Computed values

compound & space group & system & functional & result \\
\hline
hexagonal ordered Ag₃P₀.₅As₀.₅ & P6̄m2, No. 187 & - & PBE & density of states within about 0.2 eV of the Fermi level 0.217 states/eV per atom \\
tetragonal SnInRh₂La & I4mm, No. 107 & - & PBEsol & density of states within about 0.2 eV of the Fermi level 0.565 states/eV per atom \\
trigonal GeSi₂C₂Sn & P3m1, No. 156 & - & revPBE & density of states within about 0.2 eV of the Fermi level 0.302 states/eV per atom \\
Fe2ZrSi2 & I4/mmm & +1.2% biaxial strain in the (001) plane & rev-vdW-DF2 & density of states within about 0.2 eV of the Fermi level 0.622 states/eV per atom; mean in-plane stress, positive in tension 3.180 GPa \\